Calculated properties

Q: What does rev-vdW-DF2 give for Pb substituting for In (site 1 of 2) in In4GaAl3Sb8 [R3m] (1 in 8) (remark: doubtful: it includes the strain energy of another functional's geometry)?
A: The substitutional energy is 0.87 eV.

Q: What does r²SCAN+SOC give for Ge substituting for Si in LaMo2Si2C [P4/mmm] (1 in 8)?
A: The mean density of states in a window of roughly ±0.4 eV centred on E_F is 0.469 states/eV per atom.

Q: What does r²SCAN give for the (110) surface of LaYPdCu [F-43m] (7.5 Å film) (remark: doubtful)?
A: The mean density of states in a window of roughly ±0.2 eV centred on E_F is 0.770 states/eV per atom.

Q: What does r²SCAN give for the ordered Cs0.2Rb0.8Br(110) surface [I4/mmm] (d_slab = 6.9 Å)?
A: The calculated lowest direct bandgap is 4.914 eV.

Task: estimate the GGA-PBEsol result for ZrTi3Ta2Ge4 [Amm2].
Answer: E_form -0.69 eV/atom

Task: estimate the GGA-PBEsol result for the Ta2Cr(001) surface [I4/mmm] (d_slab = 9.7 Å).
Answer: surface energy per unit area 2.80 J m⁻²

Task: estimate the DFT-LDA result for NaCrF6 [Fm-3m].
Answer: spin polarization around the Fermi energy 97.76 % and maximum local spin moment 0.795 μB

Q: What does HSE12 give for LiSrBi [P4/nmm]?
A: The C44 is 25.24 GPa, the ν (Hill average) is 0.207, the longitudinal acoustic velocity (polycrystalline average) is 3.315 km s⁻¹, the speed of sound (shear waves, polycrystal) is 2.015 km s⁻¹ and the Debye temperature Θ_D from the average sound velocity is 215.2 K.

Task: estimate the OFR2 result for IrRhGa8Al2 [I422].
Answer: mean density of states in a window of roughly ±0.4 eV centred on E_F 0.361 states/eV per atom and formation energy referenced to the I4/mcm phases of IrGa4Al and RhGa4Al -0.515 meV per atom

Q: What does HSE06+D3(BJ) give for a nanosheet of Zr3NbTe8 [R-3m] (2 ML) (remark: doubtful)?
A: The mean density of states in a window of roughly ±0.2 eV centred on E_F is 0.207 states/eV per atom.

Q: What does HSE give for HfAuAg [I4mm]?
A: The mean density of states in a window of roughly ±0.4 eV centred on E_F is 0.336 states/eV per atom.

Q: What does r²SCAN+rVV10 give for a neutral Pt vacancy (next to 1 S, 3 Se and 2 Te) in Pt4SSe5Te2 [Pm] (24-atom cell)?
A: The mean density of states in a window of roughly ±0.4 eV centred on E_F is 0.299 states/eV per atom.